Simulation summary

gas-phase dissociative electron attachment e⁻ + GeCl4(py) → GeCl3(py)⁻ (as loosely held pieces) + Cl, py: pyridine by B2GP-PLYP-D3(BJ)//ωB97X-D3(BJ) (remark: not checked against measurements) => thermodynamic threshold energy at 0 K -0.21 eV
the gas-phase dissociative electron attachment e⁻ + SiCl3(NHMe) → SiCl2(NHMe) + Cl⁻ by ωB97M-V//ωB97X-D3(BJ) (remark: not checked against measurements) => thermodynamic threshold energy at 0 K 1.25 eV
loss of H⁻ from AsH3 on gas-phase electron attachment to leave neutral AsH2 by B2GP-PLYP-D3(BJ)//ωB97X-D3(BJ) (remark: not checked against measurements) => thermodynamic threshold energy at 0 K 2.52 eV
the gas-phase ion-pair formation e⁻ + Ir(O2CH) → Ir⁺ + O2CH⁻ + e⁻ by CCSD(T)//ωB97X-D3(BJ) (remark: not checked against measurements; a ground state's spin is unsure) => thermodynamic threshold energy at 0 K 8.39 eV
gas-phase electron-impact dissociative ionization e + TiF2Cl2 → TiFCl2⁺ + F + 2e by r2SCAN-D4//ωB97X-D3(BJ) (remark: not checked against measurements) => thermodynamic threshold energy at 0 K 14.63 eV
gas-phase dissociative electron attachment e⁻ + FeCpCl → FeCp + Cl⁻ by PBE0-D3(BJ)//ωB97X-D3(BJ) (remark: not checked against measurements; a ground state's spin is unsure) => thermodynamic threshold energy at 0 K 1.21 eV
gas-phase dissociative ionization e⁻ + 1,3-C4F6 → CF2CFCCF2 + F⁺ + 2 e⁻, parent molecule: hexafluoro-1,3-butadiene by CCSD(T)//ωB97X-D3(BJ) => thermodynamic threshold energy at 0 K 22.00 eV
gas-phase dissociative ionization e⁻ + ZnCl2(SMe2) → ZnCl(SMe2) + Cl⁺ + 2 e⁻ by r2SCAN-D4//ωB97X-D3(BJ) (remark: not checked against measurements) => thermodynamic threshold energy at 0 K 17.58 eV
the gas-phase dissociative electron attachment e⁻ + MoO2Cl → MoOCl⁻ + O by ωB97M-V//ωB97X-D3(BJ) (remark: not checked against measurements; a ground state's spin is unsure) => thermodynamic threshold energy at 0 K 4.52 eV
Br⁻ formation from gaseous MoClBr by electron-induced ion-pair dissociation, leaving MoCl⁺ by ωB97M-V//ωB97X-D3(BJ) (remark: not checked against measurements) => thermodynamic threshold energy at 0 K 8.02 eV
the gas-phase ion-pair formation e⁻ + CuCp(SMe2) → CuCp⁻ + Me2S⁺ + e⁻ by r2SCAN-D4//ωB97X-D3(BJ) (remark: not checked against measurements; a structure keeps a stray imaginary mode) => thermodynamic threshold energy at 0 K 9.29 eV
SiCl2(OH)⁻ formation by electron attachment to gas-phase SiCl3(OH) with loss of a neutral chlorine atom by CCSD(T)//ωB97X-D3(BJ) (remark: not checked against measurements) => thermodynamic threshold energy at 0 K 2.24 eV
gas-phase dissociative ionization e⁻ + GaEtCl2 → GaEtCl + Cl⁺ + 2 e⁻ by r2SCAN-D4//ωB97X-D3(BJ) (remark: not checked against measurements) => thermodynamic threshold energy at 0 K 17.34 eV
gas-phase dissociative electron attachment e⁻ + SiH(NMe2) → Si(NMe2)⁻ + H by CCSD(T)//ωB97X-D3(BJ) (remark: not checked against measurements; a ground state's spin is unsure) => thermodynamic threshold energy at 0 K 3.08 eV
gas-phase dissociative electron attachment e⁻ + GeCl2(SMe2) → GeCl(SMe2) + Cl⁻ by ωB97M-V//ωB97X-D3(BJ) (remark: not checked against measurements) => thermodynamic threshold energy at 0 K 0.47 eV
gas-phase dissociative ionization e⁻ + GeMe3(O2CH) → GeMe3 + O2CH⁺ (rearranged) + 2 e⁻ by ωB97M-V//ωB97X-D3(BJ) (remark: not checked against measurements) => thermodynamic threshold energy at 0 K 12.06 eV